Within LAK + Landauer transport, the Σ37 (610)[001] symmetric tilt grain boundary in fcc Cu (remark: the same calculation in r2SCAN missed its lab check) is found to have a specific resistance of 0.0967 fΩ m², a mean electron reflection probability of 9.78 % and a Landauer conductance per area of 1.012 ×10¹⁵ S/m².
N-terminated ε-TaN(10-11) covered with atomic chlorine (slab area 1.12 × 10⁻¹⁴ cm² per cell) was studied in rev-vdW-DF2 (remark: the surface itself rearranges; lies above a mixture of thinner and denser layers in rev-vdW-DF2), where its work function (11.6 per nm²) equals 5.70 eV and its mean Bader charge per adsorbate (11.6 per nm²) equals -0.54 e.
Within rev-vdW-DF2, the band of the O-H stretch of OH bonded to Si (2 modes per cell) at the reacting site before the step O-H* + RuCp2 → O-Ru(C5H5)* + CpH on low-cristobalite SiO<sub>2</sub>(101) (single-silanol coverage: 4.9 nm⁻²) (computational cell 1.6 nm² in area) (remark: such values missed their lab check in r2SCAN+rVV10) is found to have a harmonic wavenumber (intensity-weighted mean) of 3622 cm-1.
dissociative electron attachment to gas-phase Cd(OH)<sub>2</sub> producing Cd(OH)⁻ and OH was studied in B2GP-PLYP-D3(BJ)//ωB97X-D3(BJ) (remark: not checked against measurements), where its thermochemical threshold energy at 0 K equals 1.70 eV.
Ru in P6<sub>3</sub>/mmc was studied in r2SCAN, where its lattice constant a equals 2.704 Å and its lattice constant c equals 4.260 Å.
Within r2SCAN, Si on C's site next to interstitial H in 4H-SiC in P63mc (4H polytype, charge +1, Cs symmetry, local vibrational mode: the highest of 3, mainly a stretch of Si-H) is found to have an isotope shift of the harmonic wavenumber (D in place of the defect's H) of -612.2 cm-1, a harmonic H/D wavenumber ratio (D in place of the defect's H) of 1.389 and an isotope shift of the harmonic wavenumber (³⁰Si in place of ²⁸Si at a Si 1.48 Å from the defect's H) of -2.3 cm-1.
the aqueous cleavage of the Si-H bond of Si(OSiH3)(SiH3)(OH)-H (a cluster model of silicon with oxygen) by HF2⁻ (3 further explicit waters, etchant at 1 mol/L, associative path) was studied in DLPNO-CCSD(T)/CBS//B3LYP-D4 plus ωB97M-V/SMD solvation (remark: this method missed its lab check), where its Gibbs energy barrier at 25 °C (largest rise from the reactants or any minimum reached first) equals 50.2 kJ/mol and its log10 of the Eyring rate per bond in s⁻¹ (25 °C, 1 mol/L of etchant) equals 4.0.
Within harmonic transition-state theory on r2SCAN+rVV10//rev-vdW-DF2, the reaction Al(C2H5)(acac)* → Al(acac)* + C2H5* on Al/Ir-terminated IrAl(110) (acac: acetylacetonate) (remark: the same calculation in rev-vdW-DF2 missed its lab check on barriers) is found to have a log10 of the forward rate constant in s⁻¹ (200 °C) of 5.5, a log10 of the forward rate constant in s⁻¹ (300 °C) of 7.2, a log10 of the forward rate constant in s⁻¹ (400 °C) of 8.4 and a log10 of the backward rate constant in s⁻¹ (300 °C, per site at unit coverages) of 6.4.
Interstitial W in W5Si3 in I4/mcm was studied in r2SCAN (remark: not checked against measurements; its lowest form is W on Si's site plus Si interstitial), where its effective formation energy (stoichiometric crystal at 300 °C) equals 5.26 eV and its binding energy (positive if they attract) (W on Si's site and Si interstitial) equals 0.67 eV.
A Pt atom (bonded to 4 C, and to Ti of the surface) of intact adsorbed Pt(MeCp)Me3 on clean TiN(100) slab (adsorbate coverage of 0.86 per nm²) was studied in PBEsol ΔSCF on r2SCAN+rVV10 geometries (remark: its lab check passed, but had no case like this; partly dissociated, with a bond stretched by over 18%; its calibration, in a metal, may not carry over; less sure for a transition metal in a compound), where its core-level Pt 4f7/2 binding energy (from the Fermi level, calibrated to one measured line) equals 72.44 eV.
Within PBE0-D3(BJ) on r2SCAN+rVV10 geometries, the reaction Ga-O + HF → Ga-F + H-O of one molecule with one Ga-O bond in amorphous-phase InGaZnO<sub>4</sub> (for one 1.91 Å Ga–O bond chosen for a low-energy transition state, attacked Ga bonded to 5 O, leaving O bonded to 2 Ga and 1 In at 104° and 105° to that bond) (remark: a learned potential made the glass; the molecule falls apart with no barrier) is found to have a calculated gap of the cell at Γ (in the product) of 3.33 eV.
the gas-phase dissociative ionization e⁻ + SiPhCl2 → SiPhCl⁺ + Cl + 2 e⁻ was studied in ωB97M-V//ωB97X-D3(BJ) (remark: not checked against measurements), where its thermochemical threshold energy at 0 K equals 11.39 eV.
N on O's site in amorphous In-Ga-Zn oxide (In:Ga:Zn = 2:3:1) (charge -1, as a nitride ion, with N bonded to Ga at 1.86 Å, In at 2.09 Å, Ga at 2.18 Å, In at 2.20 Å) was studied in r2SCAN (remark: a learned potential made the glass), where its highest harmonic wavenumber of the defect's atoms, with the host held equals 692 cm-1 and its Bader charge of that N equals -1.54 e.
Within r2SCAN, Ta-site Cu in amorphous TaB<sub>2</sub> (arithmetic mean over sites) (remark: not checked against measurements; a learned potential made the glass) is found to have a substitution energy (against bulk Cu and bulk Ta) of 2.03 eV.
gaseous Te(iPr) (name: isopropyltellurium) was studied in ωB97X-D3(BJ) (remark: a structure keeps a stray imaginary mode), where its zero-point energy equals 2.538 eV.
the gas-phase reaction [Ga(OtBu)]2 → 2 Ga(OtBu) was studied in PBE0-D3(BJ) (remark: not checked against measurements), where its dissociation enthalpy at 298 K equals 112.0 kJ/mol and its reaction entropy at 298 K and 1 bar equals 205 J/(mol K).
one neon atom on suspended defect-free monolayer 1H-WS<sub>2</sub> was studied in rev-vdW-DF2 on r2SCAN+rVV10 geometries (remark: r2SCAN+rVV10 missed its lab check on the few such cases measured), where its adsorption energy (in its physisorption well, negative if bound) equals -0.046 eV and its energy relative to the free gas (in its well within the opening) equals 8.82 eV.
Pca2₁ ZrO<sub>2</sub> with Y on 6.25% and Nb on 6.25% of the cation sites (zero stress, single Zr<sub>28</sub>Y<sub>2</sub>Nb<sub>2</sub>O<sub>64</sub> SQS, homogeneous polarization switching via the tetragonal phase) was studied in PBEsol (remark: not checked against measurements; probably an upper bound), where its switching barrier equals 31.1 meV per formula unit.
Within PBEsol, Mn_1 on Mo(110) (remark: the same calculation in r2SCAN+rVV10 missed its lab check on barriers) is found to have a hopping diffusion barrier in the easiest direction of 0.310 eV.
the intermediate in the aqueous cleavage of the Si-O bond of Si(CH3)(OH)2-OSiH3 (a cluster model of a low-k organosilicate) by F⁻ (3 further explicit waters, etchant at 1 mol/L, associative path; at this point: adduct) was studied in B3LYP-D4/C-PCM, where its Si-O distance (bond to the leaving group) equals 1.766 Å, its Si-F distance (new bond) equals 1.796 Å and its angle between the new bond and the bond to the leaving group equals 173 degrees.
D022 Al<sub>3</sub>Ti in I4/mmm (TiAl3 prototype, Pearson symbol tI8) was studied in PBEsol (remark: not checked against measurements), where its squared Drude plasma energy (along a) equals 19.2 eV² and its squared Drude plasma energy (along c) equals 15.9 eV².
The reaction BCl3 → BCl2* + Cl* on amorphous HfO<sub>2</sub> with 6.7×10¹⁴ OH/cm² (in-plane cell area 1.19 nm², pressure of the gas 10 Pa) was studied in transition-state theory on r2SCAN+rVV10 (remark: this method missed its lab check on sticking probabilities; includes a surface proton's move; one patch of a glass that a learned potential made; other bonds change too; the product can fall back, so it assumes a further step that takes 1 s), where its log10 of the net rate per site in s⁻¹, ignoring competing reactions (150 °C) equals -0.4, its log10 of the net rate per site in s⁻¹, ignoring competing reactions (250 °C) equals -0.2, its log10 of the net rate per site in s⁻¹, ignoring competing reactions (350 °C) equals -0.1 and its log10 of the net rate per site in s⁻¹, ignoring competing reactions (450 °C) equals 0.0.
A Zn atom (bonded to 5 O; 3.63 Å from the defect) at an O vacancy (charge +2; the missing O was bonded to 2 In, 1 Ga and 1 Zn; nearest metals In at 1.9 Å, Zn at 2.0 Å, Ga at 2.4 Å, In at 2.6 Å and Zn at 3.2 Å) in amorphous mixed oxide of indium, gallium and zinc in the atomic proportions 1:1:4 was studied in HSE06 on r2SCAN geometries (remark: such values missed their lab check; a learned potential made the glass), where its quadrupole coupling C_Q of ⁶⁷Zn equals 23.4 MHz.
Within PBE0-D3(BJ)/SMD//B3LYP-D4, the aqueous cleavage of the Ge-Ge bond of Ge(GeH3)(OH)2-GeH3 (a cluster model of germanium) by two HF (microsolvated by 3 additional H2O, c(preassociated etchant) = 1 mol/L, associative path) (remark: this method missed its lab check; the change with temperature is unreliable; a lower path may exist; ωB97M-V's barriers for Ge and SiGe are far above those from measured etch rates) is found to have a log10 of the Eyring rate per bond in s⁻¹ (80 °C, 1 mol/L of preassociated etchant) of -10.2.